crystal & space group & functional & formation energy [eV per atom] \\
\hline
CoZrC & #189 & r²SCAN & -0.33 \\
InPd$_2$Zr$_2$ & #127 & r²SCAN & -0.72 \\
InAlF6 & P-31c & r²SCAN & -3.33 \\
K$_2$Ni(SO$_4$)$_2$·6H$_2$O & #14 & r²SCAN+U & -1.43 \\
FeRhPtZn & F-43m & r²SCAN & -0.43 \\
Mn$_4$La$_2$Ra$_2$O$_{11}$ & #65 & r²SCAN+U & -2.77 \\
Ti$_6$CoN$_4$ & #63 & r²SCAN & -1.54 \\
Mg$_3$YLa & #74 & r²SCAN & -0.07 \\
AuV$_7$ & #200 & r²SCAN & -0.07 \\
Ti2AgGa & P4/mmm & r²SCAN & -0.24 \\
Sn$_3$ZnNi$_4$Y$_2$ & #115 & r²SCAN & -0.47 \\
PtCo$_4$Mo & #216 & r²SCAN & 0.00 \\
Al$_6$Ga$_{12}$Mo & #148 & r²SCAN & 0.03 \\
Sn$_5$Fe$_3$Mn$_2$Cu$_{10}$S$_{20}$ & #23 & r²SCAN & -0.53 \\
C30H30CoF6N6O2 & P-1 & r²SCAN+rVV10 & -0.28 \\
PaFeNi$_2$O$_6$ & #146 & r²SCAN+U & -2.23 \\
CsK$_2$O$_6$ & #191 & r²SCAN & -0.90 \\
SrCa3Cu4 & P3m1 & r²SCAN+rVV10 & -0.06 \\
RhZrSc & #63 & r²SCAN & -0.65 \\
AlCuRb$_2$P$_2$ & #72 & r²SCAN+rVV10 & -0.53 \\
PuNaK$_2$F$_8$ & #139 & r²SCAN & -3.30 \\
Ni2Ru2Rh & C2/m & r²SCAN & 0.08 \\
SrTe$_2$O$_5$ & #14 & r²SCAN & -1.75 \\
CsReF$_8$ (cesium octafluororhenate(VII)) & #129 & r²SCAN & -2.49 \\
Pt$_4$RuW & #12 & r²SCAN & -0.19 \\
C$_{16}$H$_{12}$FNO$_3$ & #2 & r²SCAN+rVV10 & -0.25 \\
K3Zn2SnF9 & P-3m1 & r²SCAN & -2.72 \\
Bi$_2$Fr$_2$O$_5$ & #1 & r²SCAN & -1.28 \\
AlCsPo$_2$ & #15 & r²SCAN+rVV10 & -0.76 \\
Ir$_3$RhLa$_2$As$_4$ & #115 & r²SCAN & -0.95 \\
CsRb4KSb2 & P-6m2 & r²SCAN+rVV10 & -0.51 \\
Ag$_3$La$_4$Sb$_8$ & #121 & r²SCAN+rVV10 & -0.85 \\